{"compound": "gas-phase reaction Ge(NH2)2 → Ge(NH2) + NH2", "method": "ωB97M(2)//PBE0-D3(BJ)", "remark": "not checked against measurements", "BDE_298 [kJ/mol]": 360.6}
{"compound": "gas-phase reaction AlMe2Cl(C2H4) → AlMe2Cl + C2H4", "method": "PBE0-D3(BJ)", "remark": "this method missed its lab check; a ligand is only loosely held", "BDE_298 [kJ/mol]": 40.9, "ΔrS(298 K, 1 bar) [J/(mol K)]": 149}
{"compound": "gas-phase reaction Sb(vinyl)Cl2 → SbCl2 + vinyl", "method": "PBE0-D3(BJ)", "remark": "not checked against measurements", "BDE_298 [kJ/mol]": 268.7, "ΔrS(298 K, 1 bar) [J/(mol K)]": 173}
{"compound": "gas-phase reaction SnMe3(OiPr) → SnMe2(OiPr) + Me", "method": "ωB97M-V//PBE0-D3(BJ)", "BDE_298 [kJ/mol]": 289.1, "reaction Gibbs free energy at 298 K and 1 bar [kJ/mol]": 241, "reaction Gibbs free energy at 500 K and 1 bar [kJ/mol]": 208, "reaction Gibbs free energy at 700 K and 1 bar [kJ/mol]": 175}